Computed values

With PET-OMat-S (machine-learned potential), we obtain for CsCl-type PdAl(1 1 0) (10.9 Å film) a surface formation energy of 1.1 J/m².
With r²SCAN, we obtain for Co2Cu2Al(1 1 0) (space group Imm2) (6.2 Å film) (remark: doubtful: it includes the strain energy of another functional's geometry) a surface formation energy of 1.6 J/m².
With GGA-PBEsol, we obtain for ScCu2N2I(11-20) (space group P-6m2) (4.8 Å film) a surface formation energy of 0.7 J/m².
Calculations on the (0 0 1) facet of TiAl (titanium monoaluminide) (space group C2/m) (13.0 Å film) with PET-MAD-S 1.6 (machine-learned potential) yield a surface formation energy of 2.5 J/m².
With GGA-PBEsol, we obtain for zinc-blende mercury(II) selenide(1 1 0) (11.1 Å film) (remark: doubtful: it includes the strain energy of another functional's geometry) a surface formation energy of 0.2 J/m².
Calculations on the (110) surface of WGeSi (space group I4mm) (13.9 Å film) with PET-OMat-S (machine-learned potential) yield a surface formation energy of 1.7 J/m².
With MACE-MPA-0 (machine-learned potential), we obtain for SnHfS3(0 1 0) (space group Pnma) (3.7 Å film) a surface formation energy of 0.3 J/m².
Calculations on zinc-blende aluminum monophosphide(1 1 0) (space group F-43m) (9.7 Å film) with WC (remark: doubtful: it includes the strain energy of another functional's geometry) yield a surface formation energy of 1.0 J/m².
With PET-OMat-S (machine-learned potential), we obtain for MoSi2-type Hf2Cu(1 0 0) (4.7 Å film) a surface formation energy of 1.9 J/m².
Calculations on W2MoSi6(0 0 1) (space group C222) (19.7 Å film) with GGA-PBE (remark: doubtful: it includes the strain energy of another functional's geometry) yield a surface formation energy of 2.0 J/m².
Calculations on ordered BaGe0.5Si0.5(0 1 0) (space group Amm2) (5.0 Å film) with MACE-MPA-0 (machine-learned potential) yield a surface formation energy of 0.5 J/m².
With GGA-PBE, we obtain for BiSbSeTe2(0 1 0) (space group Cm) (8.5 Å film) (remark: doubtful: it includes the strain energy of another functional's geometry) a surface formation energy of 0.3 J/m².
With GGA-PBE, we obtain for tetragonal barium dioxide(0 0 1) (space group I4/mmm) (13.8 Å film) a surface formation energy of 0.2 J/m².
Calculations on β-elemental tin(1 1 0) (space group I4_1/amd) (4.1 Å film) with RPBE yield a surface formation energy of 0.3 J/m². As measured, Sn (I41/amd) has a mean surface energy of 0.685 J/m² (at the melting point).
With PET-MAD-S 1.6 (machine-learned potential), we obtain for the (1 1 0) facet of Ga2S3 (digallium trisulfide) (space group Imm2) (13.7 Å film) a surface formation energy of 0.5 J/m².
Calculations on ordered CdSe0.5Te0.5(11-20) (space group P3m1) (9.1 Å film) with GGA-PBE yield a surface formation energy of 0.2 J/m².
With PET-OMat-S (machine-learned potential), we obtain for the (11-20) surface of AlBNSb (space group R3m) (6.8 Å film) a surface formation energy of 0.4 J/m².
Calculations on monoclinic zirconium oxide(0 1 0) (5.2 Å film) with rigid-ion Morse (force field) yield a surface formation energy of 3.8 J/m². In experiments on ZrO2 (monoclinic, P21/c), the mean surface energy is 3.4 J/m² (surface enthalpy, anhydrous surface, averaged over facets, calorimetry on nanoparticles).
Calculations on ordered K2Se0.5Te0.5(11-20) (space group R-3m) (11.1 Å film) with PBEsol+D3(BJ) (remark: doubtful: it includes the strain energy of another functional's geometry) yield a surface formation energy of 0.4 J/m².
Calculations on ordered MgSe0.4Te0.6(1 0 0) (space group C2/m) (18.3 Å film) with r²SCAN yield a surface formation energy of 0.4 J/m².
With GGA-PBEsol, we obtain for PbSn(11-20) (space group R-3m) (6.8 Å film) a surface formation energy of 0.3 J/m².
With PET-OMAD-S (machine-learned potential), we obtain for the (1 1 0) facet of GeSe2 (germanium(IV) selenide) (space group I-42d) (12.8 Å film) a surface formation energy of 0.5 J/m².
With GGA-PBEsol, we obtain for CuPt-ordered Ga0.5Al0.5As(11-20) (space group R3m) (8.0 Å film) a surface formation energy of 0.7 J/m².
With r2SCAN+D3(BJ), we obtain for the (110) surface of cubic BAs (space group F-43m) (5.1 Å film) (remark: doubtful: it includes the strain energy of another functional's geometry) a surface formation energy of 1.9 J/m².